{"formula": "Hf3Zr2N5", "sg": "Cm", "case": "neutral Hf vacancy (site 2 of 3), 30-atom cell", "xc": "PBEsol", "DOS near EF (about ±0.4 eV) [states/eV per atom]": 0.319}
{"formula": "InAl7As8", "sg": "Pmm2", "case": "v_As× defect (site 2 of 6), cell size N_atoms = 32", "xc": "LDA", "remark": "doubtful", "total spin magnetic moment of the cell [μ_B]": 0.919}
{"formula": "Cs2HgF5", "sg": "P4/mmm", "xc": "r2SCAN+SOC", "DOS near EF (about ±0.4 eV) [states/eV per atom]": 0.439}
{"formula": "BaRuPF", "sg": "P4/nmm", "case": "(101)-oriented surface, thickness t = 11.2 Å", "xc": "PBEsol", "γ_surf [J/m^2]": 1.04}